compound	space group	system	method	remark	net spin moment [Bohr magnetons per atom]	experiment
H4MnO2Br2	No. 12	under uniaxial strain of +3% in the [010] direction	r2SCAN	not the ground state	0.6	-
monoclinic CuF2	-	-	LDA	not the ground state	0.3	-
LuMn6GaGe5	P6mm	-	PBE	-	0.9	-
HfCo5NiGe6	No. 35	under uniaxial strain of +2.25% in the [100] direction	PBEsol	-	0.0	-
MnGa2SiO6	No. 187	-	LDA	-	0.4	-
Mn3Co3Sn2	No. 115	(001) biaxial strain, ε = -1.6%	rSCAN	-	1.8	-
La4Ni3O8	No. 139	(001) biaxial strain, ε_∥ = +2%, ε_⊥ = 0	revPBE	-	0.1	-
Na3Li3CoO4	No. 186	-	r2SCAN	-	0.3	-
BaCr3Mn4O12	R-3	-	PBE+U	-	1.2	-
γ′-Fe3NiN	-	under uniaxial strain of +0.75% in the [110] direction	PBEsol	-	1.5	unstrained Fe3NiN (Pm-3m): saturation moment per atom = 1.44 μB
Fe2CoNi5	No. 47	(100) biaxial strain, ε_∥ = -2.4%, ε_⊥ = 0	PBEsol	-	1.3	-
RbK2Mn2F7	No. 139	(001) biaxial strain, ε = +1.5%	PBE	not the ground state	0.8	-
Mn2P2S3Te3	-	2D sheet, +2% equibiaxial in-plane strain	PBEsol	-	0.9	-
Fe2Co7Ni	No. 156	-	PBE	-	1.7	-
FeCoPt	I4mm	on the lattice of FeCoNi	PBE	-	1.5	-
Fe2CoPtNi4	Pmmm	+1.5% shear strain between [100] and [010]	LAK	-	1.4	-
Mg2CoNb2O8	No. 15	-	r2SCAN	-	0.2	-
RuIr2Co	No. 12	(001) biaxial strain, ε = -1.6%	BLYP	-	0.3	-
Na2Ti7Mn2O19	No. 12	-	r2SCAN	-	0.0	-
Li2MnF6	No. 163	+4.5% [0001] uniaxial strain, lateral dimensions fixed	PBE	-	0.3	-
WVS4	No. 164	(0001) biaxial strain, ε = +2%	PBE+D3(BJ)	-	0.1	-
hcp Co	No. 194	(0001) biaxial strain, ε = +3.6%	r2SCAN	-	1.8	unstrained Co (hcp, P63/mmc): saturation moment per atom = 1.715 μB (0 K)
FeCoB	No. 46	(001) biaxial strain, ε = +0.75%	PBEsol	-	1.0	-
Fe3CoPt4Ni4	Pmm2	+2% uniaxial strain along [100]	PBEsol	-	1.3	-
MoCo3	No. 221	-	PBE	-	0.1	-
Sr2PbMnO6	No. 164	-	mBJ	not the ground state	0.3	-
KRb3Ni2O4	No. 38	-	r2SCAN	-	0.4	-
AlBiFe2O6	No. 146	constrained to the ScBiFe2O6 lattice	PBE	-	0.0	-
PbCaFeTaO6	No. 216	under 6 GPa	PBE	doubtful	0.1	-
HfZrMo2O8	Pmmm	-	BLYP	-	0.3	-
Mn2FeNbO6	No. 146	-	PBE+U	-	0.5	-
LiMnPO4	No. 62	-	r2SCAN	-	0.0	-